compound	case	theory	remark	result
isolated Pd adatom on clean β-Si3N4(0001)	-	transition-state theory on rev-vdW-DF2 with r2SCAN+rVV10's prefactor	the same calculation in r2SCAN+rVV10 missed its lab check on barriers; the surface is metastable, as it has a lower form	surface-diffusion hop rate per path, lowest-barrier direction, 25 °C 1.2e-21 s⁻¹; surface-diffusion hop rate per path, lowest-barrier direction, 100 °C 7.5e-15 s⁻¹; surface-diffusion hop rate per path, lowest-barrier direction, 250 °C 4.3e-07 s⁻¹; surface-diffusion hop rate per path, lowest-barrier direction, 400 °C 0.0085 s⁻¹
AlN(10-10) passivated with one NH2 group on every outermost Al and one H atom on every outermost N	those unreacted N-H bonds that were held in place (5 per cell) around the step N-H* + MoO2Cl2 → N-MoO2Cl* + HCl, in-plane cell area of 0.9 nm²	finite-field PBEsol	not checked against measurements; the product may have lower forms; each bond is taken as a local mode	total IR intensity of their stretching modes after the reaction step (electric field normal to the surface) 110 km/mol